First-principles data

Task: estimate the EAM (force field) result for orthorhombic Ta3W2Mo3 (Pmmm) (+1% biaxial strain in the (001) plane).
Answer: volume 16.6 Å³/atom

Q: What does optPBE-vdW give for Hf3Si2N (P-3m1)?
A: The volume is 16.6 Å³/atom.

Q: What does GFN1-xTB (tight binding) give for monoclinic Si5Ge3C2 (Cm) (at 6 GPa)?
A: The volume is 16.9 Å³/atom.

Task: estimate the r²SCAN+D3(BJ) result for monoclinic VSn2S4Se2 (Cm) (spins ferromagnetic).
Answer: volume 22.9 Å³/atom

Task: estimate the r²SCAN result for monoclinic PdPtCu2O4 (P2/m) (-3% uniaxial strain along [001]).
Answer: volume 11.1 Å³/atom

Task: estimate the HSE06+D3(BJ) result for orthorhombic Hf2S3Se (Fmm2) (at 12 GPa).
Answer: volume 16.1 Å³/atom

Q: What does vdW-DF3-opt1 give for Hf2Ge (I4/mcm)?
A: The volume is 18.7 Å³/atom.

Task: estimate the r²SCAN result for tetragonal GdPtSi (I4_1md).
Answer: volume 20.4 Å³/atom

Task: estimate the rVV10 result for monoclinic C20H12F2N4O4 (C2/c) (+1.5% biaxial strain in the (100) plane).
Answer: volume 10.0 Å³/atom

Task: estimate the rev-vdW-DF2 result for trigonal W2TiS2Se4 (P3m1) (-1.2% uniaxial strain along [11-20]).
Answer: volume 20.4 Å³/atom

Q: What does r²SCAN give for tetragonal Ti3Ag2Al (P4/mmm)?
A: The volume is 16.5 Å³/atom.

Q: What does r²SCAN give for Ag7Pt2 (I4/mmm)?
A: The volume is 16.7 Å³/atom.

Task: estimate the r²SCAN result for cubic barium aluminum niobate (Ba2AlNbO6) (Fm-3m).
Answer: volume 12.7 Å³/atom

Task: estimate the HSE12 result for orthorhombic MnFeZn4 (Immm).
Answer: volume 14.8 Å³/atom

Q: What does HSE give for BaSr2Ca3 (P4/mmm)?
A: The volume is 52.3 Å³/atom.

Q: What does GGA-PBEsol give for orthorhombic InGaAsSb (Pmmn)?
A: The volume is 22.4 Å³/atom.